## Si5Ge3Sn2 [R3m], at 1 GPa
r2SCAN+rVV10+SOC results
atomic volume: 23 Å³/atom

## SrLiSb [P-6m2, No. 187]
r2SCAN results
E_form: -1.0 eV/atom

## bismuth niobate [C2/c, No. 15], -1% biaxial strain in the (001) plane
HSE06 results
maximum distance from Bi to its first-shell neighbors: 2.607 angstrom

## CABB [Fm-3m, No. 225], at 1 GPa
r2SCAN results
m_e*: 0.29 mₑ